Computed values

## Cs2LiCdBr5 (#36)
r2SCAN+rVV10 shifted to the HSE06 gap results
refractive index n (λ → ∞): 1.75
optical dielectric constant: 3.07
refractive index at a wavelength of 589 nm: 1.79
Δn (long-wavelength limit): 0.027
589 nm birefringence: 0.030
V-number: 31

## K2Ca2BiSb (P4mm)
r2SCAN+rVV10 results
electron effective mass m*: 0.34 m_e

## Cu6TiNbSe8 (P-42m)
r²SCAN results
magnetic polarization J: 0.014 T
electron spin polarisation at εF: -27 %

## ZnBeTe2 (#160)
r2SCAN+rVV10 results
computed Eg^dir (with SOC): 2.27 eV

## CaPt5Si2 (#71)
r²SCAN results
electron occupation of the 5d subshell per platinum atom: 9.0
normalized first moment of the occupied Pt 5d projected density of states about EF: -3.96 eV
electron occupation of the 3p subshell per silicon atom: 2.9
normalized first moment of the occupied Si 3p projected density of states about EF: -5.11 eV

## Sr2PdAlO6 (#87)
r²SCAN results
magnetic polarization J: 0.10 T
electron spin polarisation at εF: -91 %

## Rb5AuI4 (#139)
r2SCAN+rVV10 shifted to the HSE06 gap results
optical absorption edge at 1 μm⁻¹ (direct transitions only): 3.52 eV
computed absorption onset energy minus bandgap: 0.00 eV
optical absorption edge at 10 μm⁻¹ (direct transitions only): 4.27 eV
direct optical absorption coefficient α at λ = 589 nm: 0.00 per μm
maximum theoretical PV efficiency for a 0.5-micrometer-thick absorber (direct absorption only): 1.2 %

## YMgCuAu (#216)
r²SCAN results
interband contribution to ε2 at 0.5 eV: 79
interband contribution to ε2 at 0.75 eV: 44
interband contribution to ε2 at 1 eV: 20
interband contribution to ε2 at 1.25 eV: 11
interband contribution to ε2 at 1.5 eV: 7.9
interband contribution to ε2 at 2 eV: 4.9

## Mn2InGaO6 (#146)
r2SCAN+U results
magnetic polarization J: 0.87 T

## Y3Ti2Al9 (#71)
r²SCAN results
plasma energy: 2.01 eV
√⟨v_F²⟩: 2.95 ×10⁵ m/s
λ × ρ0: 38.9 ×10⁻¹⁶ Ω m²
minimum plasma frequency: 1.82 eV
maximum Drude plasma frequency: 2.15 eV
ρ × λ (best axis): 36.3 ×10⁻¹⁶ Ω m²

## FeAu2CrS4 (P-3m1)
HSE06 results
computed minimum vertical gap between the valence and conduction bands: 1.51 eV
computed electronic band gap Eg with SOC included: 1.28 eV

## CaGdCuS3 (#63)
r²SCAN results
electron occupation of the 5d subshell per gadolinium atom: 2.0
electron occupation of the 4f subshell per gadolinium atom: 7.1
gadolinium 4f band centre (filled states only, valence band top at zero): -4.61 eV
electron occupation of the 3d subshell per copper atom: 9.7
copper 3d band centre (filled states only, valence band top at zero): -1.93 eV
electron occupation of the 3p subshell per sulfur atom: 5.0

## TiVMoMn (#99)
r²SCAN results
reflectance at a wavelength of 450 nm: 58 %
reflectance at a wavelength of 550 nm: 56 %
reflectance at a wavelength of 633 nm: 59 %
reflectance at a wavelength of 650 nm: 60 %

## TiSnS4 (#12)
HSE06 results
computed minimum vertical gap between the valence and conduction bands: 1.26 eV
computed electronic band gap Eg with SOC included: 0.55 eV
computed Eg^dir (with SOC): 1.25 eV

## KTlCdF6 (#149)
HSE06 results
computed bandgap: 5.13 eV

## SrAu2SiTe4 (#23)
r2SCAN+rVV10 results
E(VB) − E(VB−1): 0.81 eV